Simulation summary

pentatitanium trisilicide (space group P6_3/mcm), randomly located silicon vacancy defects (V_Si), c = 6.2/100 per lattice site, or 17% relative to Si sites only by GGA-PBEsol => typical Si–Si nearest-neighbor distance 2.93 Å, typical shortest Si–Ti distance for each Si atom 2.52 Å, typical Ti–Ti nearest-neighbor distance 2.93 Å
titanium (space group P6_3/mmc), silicon atoms randomly occupying titanium lattice sites, defect-to-lattice-site ratio 6.2:100 by GGA-PBEsol => typical Si–Si nearest-neighbor distance 3.84 Å, typical shortest Si–Ti distance for each Si atom 2.71 Å, typical Ti–Ti nearest-neighbor distance 2.77 Å
trimolybdenum silicide (space group Pm-3n), randomly located silicon vacancy defects (V_Si), c = 6.2/100 per lattice site, or 25% relative to Si sites only by GGA-PBEsol => typical Si–Si nearest-neighbor distance 4.13 Å, typical shortest Si–Mo distance for each Si atom 2.68 Å, typical Mo–Mo nearest-neighbor distance 2.39 Å
copper (space group Fm-3m), silicon atoms randomly occupying copper lattice sites, defect-to-lattice-site ratio 12.0:100 by GGA-PBEsol => typical Si–Si nearest-neighbor distance 2.72 Å, typical shortest Si–Cu distance for each Si atom 2.46 Å, typical Cu–Cu nearest-neighbor distance 2.50 Å
Ru2Si (space group Pnma), randomly located ruthenium vacancy defects (V_Ru), c = 6.2/100 per lattice site, or 9% relative to Ru sites only by GGA-PBEsol => typical Si–Si nearest-neighbor distance 3.15 Å, typical shortest Si–Ru distance for each Si atom 2.38 Å, typical Ru–Ru nearest-neighbor distance 2.66 Å
Mo60Si15N25 in the amorphous state, quenched from the melt by GGA-PBEsol (remark: a learned potential made the glass) => typical Si–Si nearest-neighbor distance 2.63 Å, typical Si→N NN distance 2.99 Å, typical Si→Mo NN distance 2.48 Å, typical N–N nearest-neighbor distance 2.74 Å, typical N→Mo NN distance 2.02 Å, typical Mo–Mo nearest-neighbor distance 2.67 Å
zirconium mononitride (space group Fm-3m), silicon atoms randomly occupying zirconium lattice sites, c = 2.9/100 per lattice site, or 6% relative to Zr sites only by GGA-PBEsol => typical Si–Si nearest-neighbor distance 4.88 Å, typical shortest Si–Zr distance for each Si atom 3.12 Å, typical shortest Si–N distance for each Si atom 1.91 Å, typical Zr–Zr nearest-neighbor distance 3.18 Å, typical shortest Zr–N distance for each Zr atom 2.25 Å, typical N–N nearest-neighbor distance 3.18 Å
TiC (space group Fm-3m), randomly placed Si atoms on Ti sites, 12.0 per 100 lattice sites, or 24% of the Ti sites by GGA-PBEsol => typical Si–Si nearest-neighbor distance 2.99 Å, typical shortest Si–Ti distance for each Si atom 2.97 Å, typical shortest Si–C distance for each Si atom 2.04 Å, typical Ti–Ti nearest-neighbor distance 2.97 Å, typical shortest Ti–C distance for each Ti atom 2.12 Å, typical C–C nearest-neighbor distance 2.91 Å
tantalum monocarbide (space group Fm-3m), silicon atoms randomly occupying tantalum lattice sites, c = 2.9/100 per lattice site, or 6% relative to Ta sites only by GGA-PBEsol => typical Si–Si nearest-neighbor distance 4.72 Å, typical shortest Si–Ta distance for each Si atom 3.11 Å, typical shortest Si–C distance for each Si atom 2.07 Å, typical Ta–Ta nearest-neighbor distance 3.11 Å, typical shortest Ta–C distance for each Ta atom 2.20 Å, typical C–C nearest-neighbor distance 3.12 Å